Simulation summary

HSE06 (partly with r2SCAN force constants) + T-matrix and Boltzmann transport gives a Na interstitial in cubic diamond (carbon) (charge -1, no free-carrier scattering, 1e20 defects/cm³) (remark: the same calculation in r2SCAN missed its lab check on dopants that give free carriers; from a small supercell, whose images affect the defect strongly) a mean defect-induced phonon scattering rate at 4 THz of 1.4 ns⁻¹, a mean defect-induced phonon scattering rate at 6 THz of 13 ns⁻¹, a mean defect-induced phonon scattering rate at 8 THz of 170 ns⁻¹, a mean defect-induced phonon scattering rate at 12 THz of 190 ns⁻¹, a mean defect-induced phonon scattering rate at 16 THz of 170 ns⁻¹ and a mean defect-induced phonon scattering rate at 24 THz of 200 ns⁻¹.